Calculated properties

crystal	system	method	remark	result
adsorbate-free RuAl(110)	ordered monolayer of the thiol C8H18S (R-SH → RS* + ½ H2, R = octyl), molecules packed at 3.99 per nm², 1 to a cell	BEEF-vdW on rev-vdW-DF2 geometries	not checked against measurements; r2SCAN+rVV10's magnetism here may be an artefact	reaction energy per molecule (from the uncoated surface and the gas, negative if favourable) -2.29 eV; work function of the uncoated surface 4.91 eV
bare (110)-oriented tantalum surface	ordered monolayer of the carboxylic acid C12H24O2 (R-COOH → RCOO* + ½ H2, R = undecyl), molecules packed at 3.72 per nm², 2 to a cell	rev-vdW-DF2	not checked against measurements; a carboxylate has bent over, and binds through its carbon too	reaction energy per molecule (from the uncoated surface and the gas, negative if favourable) -4.35 eV; reaction energy per area (from the uncoated surface and the gas, negative if favourable) -16.2 eV/nm²
bare (0001)-oriented ruthenium surface	ordered monolayer of the thiol C6HF5S (R-SH → RS* + ½ H2, R = pentafluorophenyl), molecules packed at 3.97 per nm², 2 to a cell	rev-vdW-DF2	not checked against measurements	reaction energy per molecule (from the uncoated surface and the gas, negative if favourable) -2.36 eV; reaction energy per area (from the uncoated surface and the gas, negative if favourable) -9.4 eV/nm²; work function of the uncoated surface 5.34 eV
adsorbate-free RuO2(110)	ordered monolayer of the phosphonic acid C4H11O3P (R-PO(OH)2 → RPO3H* + H*, R = butyl, H* on a surface anion), molecules packed at 2.55 per nm², 1 to a cell	rev-vdW-DF2	not checked against measurements; r2SCAN+rVV10's magnetism here may be an artefact; without spin, though the layer may be magnetic	reaction energy per molecule (from the uncoated surface and the gas, negative if favourable) -3.84 eV; reaction energy per area (from the uncoated surface and the gas, negative if favourable) -9.8 eV/nm²
bare (111)-oriented nickel surface	ordered monolayer of the amine C8H19N (R-NH2 → RNH2*, R = octyl), molecules packed at 4.81 per nm², 1 to a cell	BEEF-vdW on rev-vdW-DF2 geometries	not checked against measurements	reaction energy per molecule (from the uncoated surface and the gas, negative if favourable) -0.95 eV; work function of the uncoated surface 5.27 eV
diamond(111), with one H on each top C atom	ordered monolayer of the alkyne C20H38 (C-H* + R-C≡CH → C-CH=CHR*, R = octadecyl), 5.21 molecules per nm², 2 per cell	optB88-vdW on rev-vdW-DF2 geometries	not checked against measurements	reaction energy per molecule (from the uncoated surface and the gas, negative if favourable) -3.33 eV
bare tetragonal SrTiO3(001), SrO-ended	ordered monolayer of the phosphonic acid C10H6F17O3P (R-PO(OH)2 → RPO3H* + H*, R = 1H,1H,2H,2H-perfluorodecyl, H* on a surface anion), 3.3 molecules per nm², 1 per cell	BEEF-vdW on rev-vdW-DF2 geometries	not checked against measurements; protons moved, so the layer isn't quite the equation's product; includes a rearrangement of the surface	reaction energy per molecule (from the uncoated surface and the gas, negative if favourable) -3.84 eV
bare (110)-oriented copper surface	ordered monolayer of the amine C6H7N (R-NH2 → RNH2*, R = phenyl), molecules packed at 3.72 per nm², 1 to a cell	optB88-vdW on rev-vdW-DF2 geometries	not checked against measurements; a thicker slab binds a little more weakly	reaction energy per molecule (from the uncoated surface and the gas, negative if favourable) -1.19 eV
bare (111)-oriented rhodium surface	ordered monolayer of the thiol C11H24OS (R-SH → RS* + ½ H2, R = 11-hydroxyundecyl), molecules packed at 4.6 per nm², 2 to a cell	r2SCAN+rVV10 on rev-vdW-DF2 geometries	not checked against measurements	reaction energy per molecule (from the uncoated surface and the gas, negative if favourable) -3.15 eV; work function of the uncoated surface 5.25 eV
adsorbate-free TiN(100)	ordered monolayer of the alcohol C18H38O (R-OH → RO* + ½ H2, R = octadecyl), molecules packed at 3.2 per nm², 2 to a cell	BEEF-vdW on rev-vdW-DF2 geometries	not checked against measurements	reaction energy per molecule (from the uncoated surface and the gas, negative if favourable) -2.31 eV; work function of the uncoated surface 3.14 eV
bare (111)-oriented iridium surface	ordered monolayer of the carboxylic acid C12H22O2 (R-COOH → RCOO* + ½ H2, R = undec-10-enyl), molecules packed at 3.93 per nm², 1 to a cell	r2SCAN+rVV10 on rev-vdW-DF2 geometries	not checked against measurements; a thicker slab probably binds a little more strongly	reaction energy per molecule (from the uncoated surface and the gas, negative if favourable) -1.73 eV
bare MgO(100)	ordered monolayer of the sulfonic acid C18H38O3S (R-SO3H → RSO3* + H*, R = octadecyl, H* on a surface anion), 4.55 molecules per nm², 2 per cell	optB88-vdW on rev-vdW-DF2 geometries	not checked against measurements	reaction energy per molecule (from the uncoated surface and the gas, negative if favourable) -4.25 eV
pristine anatase TiO2(101)	ordered monolayer of the carboxylic acid C13H23F3O2 (R-COOH → RCOO* + H*, R = 12,12,12-trifluorododecyl, H* on a surface anion), molecules packed at 2.58 per nm², 1 to a cell	r2SCAN+rVV10 on rev-vdW-DF2 geometries	not checked against measurements	reaction energy per molecule (from the uncoated surface and the gas, negative if favourable) -2.42 eV
bare monoclinic HfO2(-111)	ordered monolayer of the carboxylic acid C7H5F9O2 (R-COOH → RCOO* + H*, R = 1H,1H,2H,2H-perfluorohexyl, H* on a surface anion), 2.29 molecules per nm², 1 per cell	BEEF-vdW on rev-vdW-DF2 geometries	not checked against measurements	reaction energy per molecule (from the uncoated surface and the gas, negative if favourable) -2.62 eV
bare (111)-oriented aluminum surface	ordered monolayer of the amine C18H39N (R-NH2 → RNH2*, R = octadecyl), molecules packed at 4.15 per nm², 2 to a cell	rev-vdW-DF2	not checked against measurements; a thicker slab binds a little more weakly	reaction energy per molecule (from the uncoated surface and the gas, negative if favourable) -2.12 eV; reaction energy per area (from the uncoated surface and the gas, negative if favourable) -8.8 eV/nm²
bare hexagonal La2O3(0001)	ordered monolayer of the carboxylic acid C13H26O2 (R-COOH → RCOO* + H*, R = dodecyl, H* on a surface anion), 4.99 molecules per nm², 2 per cell	r2SCAN+rVV10 on rev-vdW-DF2 geometries	not checked against measurements; includes a rearrangement of the surface	reaction energy per molecule (from the uncoated surface and the gas, negative if favourable) -2.77 eV